Computed values

Sc<sub>2</sub>Te<sub>2</sub>S (R-3m, rhombohedral) by rev-vdW-DF2 => average DOS within approximately ±0.2 eV of the Fermi level 0.192 states/eV per atom
In2PdAu3Sn3 (P3m1) by DFT-LDA => average DOS within approximately ±0.2 eV of the Fermi level 0.355 states/eV per atom
TaW2Co (Fm-3m) by r2SCAN meta-GGA (remark: not the ground state) => average DOS within approximately ±0.2 eV of the Fermi level 0.543 states/eV per atom, avg. Fermi velocity v<sub>F</sub> 2.831 10⁵ m/s, spin polarisation in the vicinity of the Fermi level 34.06 %, largest single-site spin moment (m<sub>max</sub>) 1.698 Bohr magnetons
La2Co4MgZn (Amm2), on the lattice of Sc2Co4MgZn by HSE06 hybrid DFT => average DOS within approximately ±0.2 eV of the Fermi level 0.391 states/eV per atom
Al<sub>3</sub>Co<sub>2</sub>W<sub>3</sub> (P-62m, hexagonal) by r2SCAN meta-GGA => average DOS within approximately ±0.2 eV of the Fermi level 0.584 states/eV per atom, modulus of rigidity (Hill average) 69.17 GPa, E<sub>Hill</sub> 186.8 GPa, C11 252.4 GPa, C12 172.3 GPa, C13 157.4 GPa
HfFe2Al (Fm-3m), +1% uniaxial strain along [110] by DFT (PBEsol) => average DOS within approximately ±0.2 eV of the Fermi level 1.023 states/eV per atom, avg. Fermi velocity v<sub>F</sub> 2.071 10⁵ m/s, spin polarisation in the vicinity of the Fermi level -71.89 %, largest single-site spin moment (m<sub>max</sub>) 0.515 Bohr magnetons, E<sub>strain</sub> 1.079 meV/atom, uniaxial stress σ (positive in tension) 2.602 GPa
Zn<sub>2</sub>Pb<sub>3</sub>Te<sub>5</sub> (R-3m, rhombohedral) by r2SCAN meta-GGA => average DOS within approximately ±0.2 eV of the Fermi level 0.075 states/eV per atom
Al<sub>4</sub>CuNi<sub>5</sub> (P4/mmm, tetragonal) by vdW-DF-cx => average DOS within approximately ±0.2 eV of the Fermi level 0.459 states/eV per atom